Computed values

Formula, System, Functional, Remark, Result
bare GaAs (110) substrate, "Zr atom (bonded to 3 N and 5 C, and to As of the surface) of intact adsorbed ZrCp(NMe2)3, surface coverage 0.74 nm⁻²", HSE06 ΔSCF on r²SCAN+rVV10 geometries, "its lab check passed, but had no case like this; its calibration, in a metal, may not carry over; less sure for a transition metal in a compound", "Zr 3d5/2 binding energy (referenced to the vacuum level of the adsorbate-free surface, calibrated to one measured line) 185.77 eV"
surface-hydroxylated m-ZrO2(-111) (4.5 OH_br/nm²), "surface Zr atom (bonded to 6 O, and to N of the adsorbate; 1.4 Å below the adsorbate-free surface's top heavy atom) beside intact adsorbed Zr(NMe2)4, surface coverage 0.75 nm⁻²", HSE06 ΔSCF on r²SCAN+rVV10 geometries, "its lab check passed, but had no case like this; its calibration, in a metal, may not carry over; a bond of the surface opens; less sure for a transition metal in a compound", "Zr 3d5/2 binding energy (referenced to the vacuum level of the adsorbate-free surface, calibrated to one measured line) 186.05 eV"
clean Si0.5Ge0.5(100)-p(2×2) with buckled dimers, "Zr atom (bonded to 4 Cl, and to 2 Ge of the surface) of intact adsorbed ZrCl4, surface coverage 0.82 nm⁻²", HSE06 ΔSCF on r²SCAN+rVV10 geometries, "its lab check passed, but had no case like this; one random arrangement of the alloy; its calibration, in a metal, may not carry over; less sure, as electrons probably drifted into a level that the hole pulls down; less sure for a transition metal in a compound", "Zr 3d5/2 binding energy (referenced to the vacuum level of the adsorbate-free surface, calibrated to one measured line) 186.61 eV"
bare TiN (100) substrate, "Zr atom (in Cl3Zr; bonded to 3 Cl, and to N of the surface) of the adsorbed product of the step ZrCl4 → ZrCl3* + Cl*, surface coverage 0.86 nm⁻²", PBEsol ΔSCF on r²SCAN+rVV10 geometries, "its lab check passed, but had no case like this; its calibration, in a metal, may not carry over; the product may have lower forms; less sure for a transition metal in a compound", "Zr 3d5/2 binding energy (referenced to the Fermi level, calibrated to one measured line) 180.18 eV"
bare AlN(10-10), "Zr atom (in C9H17N2Zr; bonded to 2 N and 5 C, and to 2 N and Al of the surface) of reacted ZrCp(NMe2)3 (split into C9H17N2Zr (on Al and N) and C2H6N (on Al)), coverage 0.59 per nm²", HSE06 ΔSCF on r²SCAN+rVV10 geometries, "its lab check passed, but had no case like this; its calibration, in a metal, may not carry over; other products may be lower; less sure, as electrons probably drifted into a level that the hole pulls down; less sure for a transition metal in a compound", "Zr 3d5/2 binding energy (referenced to the vacuum level of the adsorbate-free surface, calibrated to one measured line) 186.76 eV"
H-terminated Ge(100)-(2×1) (one H per dimer atom), "Zr atom (in C6H18N3Zr; bonded to 3 N, and to Ge of the surface) of the adsorbed product of the step Ge-H* + Zr(NMe2)4 → Ge-Zr(NMe2)3* + HNMe2, surface coverage 0.78 nm⁻²", HSE06 ΔSCF on r²SCAN+rVV10 geometries, "its lab check passed, but had no case like this; its calibration, in a metal, may not carry over; the product may have lower forms; less sure for a transition metal in a compound", "Zr 3d5/2 binding energy (referenced to the vacuum level of the adsorbate-free surface, calibrated to one measured line) 185.02 eV"
"hydroxylated α-cristobalite SiO2(101) (single silanols, 4.9 OH/nm²)", "Zr atom (in C13H17O4Zr; bonded to O and 6 C, and to O of the surface) of the adsorbed product of the step O-Zr(MeCp)2(OMe)* + O3 → O-Zr(MeCp)(OMe)(MeCpO3)* (earlier: Zr(MeCp)2Me(OMe) binds at O-H and loses Me as CH4), surface coverage 0.61 nm⁻²", PBEsol ΔSCF on r²SCAN+rVV10 geometries, "its lab check passed, but had no case like this; its calibration, in a metal, may not carry over; the product may have lower forms; less sure for a transition metal in a compound", "Zr 3d5/2 binding energy (referenced to the vacuum level of the adsorbate-free surface, calibrated to one measured line) 186.92 eV"